Calculated properties

HfZrS4 (No. 12), 2D sheet, 2 layers / vdW-DF-cx / theoretical E_g^dir 1.112 eV